DFT results

| Compound | Space group | Method | Volume [Å³/atom] |
|---|---|---|---|
| Sc2Se | P-3m1 | DFT-PBEsol | 21.9 |